Calculated properties

At the r2SCAN+rVV10 level, perovskite BaZrO3 with 1 Zr vacancy and 2 O vacancies in 8 formula units (lowest arrangement found, stress-free, space group Pm) (remark: not checked against measurements) shows an average bond length at the Ba sites of 2.924 Å, a smallest nearest-neighbor distance around Ba of 2.744 Å, a Ba effective coordination number of 10.3, a largest barium shift from the ideal position of 0.31 Å, an average bond length at the Zr sites of 2.077 Å and a smallest nearest-neighbor distance around Zr of 1.869 Å. At the r2SCAN+rVV10 level, perovskite (BaTiO$_{3}$)_8 containing 4 Ba-site Nd and 4 Ti-site Al (single special quasi-random cell, stress-free bulk, Cc) (remark: not checked against measurements) shows an average bond length at the Ba sites of 2.781 Å, a smallest nearest-neighbor distance around Ba of 2.684 Å, a Ba effective coordination number of 11.6, a largest barium shift from the ideal position of 0.06 Å, an average bond length at the Nd sites of 2.640 Å and a smallest nearest-neighbor distance around Nd of 2.523 Å.